Computed values

When a neutral interstitial Li atom (Li_{i}) in Tl2CrFeF6 in #139 (supercell of 30 atoms) is calculated with r²SCAN (remark: doubtful: the moment doesn't fit the electron count, so bands are partly filled on this k-mesh), the net spin magnetisation per cell is 23.35 μB and the maximum local spin moment is 3.773 μB.

We ran HSE on silver(II) sulphate (AgSO4) in #2 and found that its DOS near EF (about ±0.4 eV) is 0.271 states/eV per atom.

When a Cd atom occupying an In lattice site (Cd_{In}) (next to 1 Al, 5 In and 8 Pd) in Pd4In3Al in #123 (1 of 12 replaced) is calculated with HSEsol, the DOS near EF (about ±0.4 eV) is 0.237 states/eV per atom.

When neutral antisite Hf on the Sc sublattice (Hf_{Sc}) (site 2 of 4) in MgSc6HfO12 in #5 (40-atom simulation cell, with respect to the elemental phases) is calculated with r²SCAN (remark: doubtful: two programs disagree under PBEsol), the E_f is 1.52 eV.

When an As atom occupying a Se lattice site (As_{Se}) (site 2 of 5) in Sn4S3Se5 in #156 (1 of 15 replaced) is calculated with rev-vdW-DF2 (remark: doubtful), the substitution energy is 1.50 eV.

We ran r²SCAN on FrCsMn2Br6 in #187 (remark: not the ground state) and found that its net magnetization is 1.00 Bohr magnetons per atom.

When a Ru5Rh(10-10) slab in #155 (5.4 Å slab) is calculated with r²SCAN, the work function φ is 4.54 eV.

We ran HSE12s on TiVCSi in #25 and found that its DOS near EF (about ±0.4 eV) is 0.449 states/eV per atom.

When HfV2WN2 in #99 is calculated with r²SCAN, the unit cell dimension a is 3.083 Å and the length of lattice vector c is 7.385 Å.

When a Ni7Cu2(10-10) slab in #189 (11.7 Å slab) is calculated with GGA-PBEsol, the surface formation energy is 2.05 J/m^2.

When an As atom occupying a Se lattice site (As_{Se}) (site 2 of 3) in a sheet of PtSSe (1 of 9 replaced) is calculated with GGA-PBEsol, the substitution energy is 1.11 eV.

When a TiAlNb2C4(010) slab in #12 (7.7 Å slab) is calculated with HSE, the calculated band-gap energy is 0.00 eV.